First-principles data

## Mg₃NbPd₄ (space group P4/mmm, No. 123)
r2SCAN results
intraband plasma frequency: 5.25 eV
√⟨v_F²⟩: 6.43 ×10⁵ m/s
ρ0 × λ: 12.4 ×10⁻¹⁶ Ω m²
minimum unscreened plasma frequency: 4.99 eV
ħω_p (max): 5.73 eV
resistivity × MFP along the best axis: 11.1 ×10⁻¹⁶ Ω m²

## AgIn2 (space group Cmmm)
r2SCAN results
intraband plasma frequency: 8.31 eV
√⟨v_F²⟩: 13.1 ×10⁵ m/s
ρ0 × λ: 9.74 ×10⁻¹⁶ Ω m²
minimum unscreened plasma frequency: 7.51 eV
ħω_p (max): 9.44 eV
resistivity × MFP along the best axis: 8.00 ×10⁻¹⁶ Ω m²